MS-PBEl predicts that monoclinic Sr3Rh4Zn2(001) surface [C2/m, monoclinic] (8.3 Å thick) (remark: doubtful: it includes the strain energy of another functional's geometry) has an E_surf of 0.96 J/m2.
DFT-r2SCAN gives rhombohedral Ga2AlBAs4 [R3m, rhombohedral] an average electron effective mass of 0.11 m₀.
rVV10 predicts that 4H(a)-TaSe2 has a DOS near E_F (about ±0.4 eV) of 0.691 states/eV per atom.
vdW-DF3-opt1 gives tetragonal InGa2Te4(101) surface [I-42m, tetragonal] (10.9 Å thick) an E_vac − E_VBM of 5.07 eV.
PET-OMat-S (machine-learned potential) gives neutral As_{In} (site 2 of 4) in orthorhombic In7P3As4 [Imm2, orthorhombic] (pure-element reservoirs, 28-atom supercell) an E_f of 1.45 eV.
r2SCAN+rVV10 predicts that vanadium incorporated on the cobalt sublattice in D019 MoCo3 (1 out of 18) (remark: doubtful: it includes the strain energy of another functional's geometry) has an energy of substitution of 0.05 eV.
DFT-r2SCAN predicts that neutral V_{O} in rhombohedral Ba2CaBiO6 [R-3, rhombohedral] (30-atom simulation cell) has a DOS near E_F (about ±0.4 eV) of 0.619 states/eV per atom.
DFT-PBEsol gives tetragonal PrSF(100) surface [P4/nmm, tetragonal] (5.8 Å thick) a computed band gap of 0.00 eV. Measurements on bulk PrSF (tetragonal, PbFCl type, P4/nmm) find an optical gap of 2.6 eV (diffuse reflectance).
TPSS gives rhombohedral In4Al2P3Sb3 [R3, rhombohedral] (remark: doubtful: it includes the strain energy of another functional's geometry) an E_f of -0.11 eV per atom.
DFT-PBEsol predicts that orthorhombic VCr3(001) surface [Cmcm, orthorhombic] (6.0 Å thick) has an E_surf of 3.57 J/m2.
DFT-HSE06 gives In3Ga4P7 [R3m] a computed width of the largest electronic gap close to E_F of 1.616 eV and a computed gap between the highest occupied and lowest unoccupied levels of 1.616 eV.
vdW-DF2 gives trigonal Li2PdBr6 [P-31m, trigonal] an E_f of -1.15 eV per atom.
r2SCAN+D4 gives the (100) surface of In2Al3P2As3 [Imm2] (8.1 Å film) (remark: doubtful: it includes the strain energy of another functional's geometry) an E_surf of 0.85 J/m2.
DFT-r2SCAN gives neutral V_{Co} in trigonal CoAuAgSn2 [P3m1, trigonal] (30-atom simulation cell) (remark: doubtful) an average outward breathing displacement of the defect's nearest neighbours of -0.059 Å and a maximum host-atom displacement of 1.414 Å.
PBEsol+SOC gives cubic UGe3(111) surface [Pm-3m, cubic] (4.8 Å thick) a vacuum work function of 4.08 eV.
DFT-r2SCAN predicts that hexagonal FrMnBr3(10-10) surface [P6_3/mmc, hexagonal] (13.2 Å thick) (remark: not the ground state) has an E_vac − E_VBM of 5.02 eV.
DFT-PBEsol gives monoclinic Hf2VTe6 [C2/m, monoclinic] a DOS near E_F (about ±0.2 eV) of 0.603 states/eV per atom, a spin polarisation in the vicinity of the Fermi level of 65.08 % and a maximum local spin moment of 1.520 Bohr magnetons.
r2SCAN+D4 predicts that Cd3SSeTe [Cc] has an E_f of -0.70 eV per atom.
optB86b-vdW gives trigonal In2GaN3(10-10) surface [P-3m1, trigonal] (5.5 Å thick) a vacuum work function of 5.26 eV.
TASK predicts that orthorhombic Pb2SeTe(100) surface [Pmmn, orthorhombic] (17.7 Å thick) has a conduction band minimum below the vacuum level of 3.15 eV.
DFT-HSE06 gives rhombohedral Y5N(11-20) surface [R-3m, rhombohedral] (3.5 Å thick) (remark: doubtful: it includes the strain energy of another functional's geometry) an E_surf of 1.08 J/m2.
DFT-PBEsol predicts that monoclinic Zn3SSe2(010) surface [Cc, monoclinic] (11.8 Å thick) has a conduction band minimum below the vacuum level of 3.88 eV.
OFR2 gives Cu_{Ag} (site 2 of 3) in hexagonal Ni2AgIn [P-6m2, hexagonal] (1 out of 9) (remark: doubtful: it includes the strain energy of another functional's geometry) an energy of substitution of 0.18 eV.
DFT (LDA) predicts that N_{Se} in tetragonal AgIn5S4Se4 [P-42m, tetragonal] (1 out of 8) (remark: doubtful: it includes the strain energy of another functional's geometry) has an energy of substitution of 2.39 eV.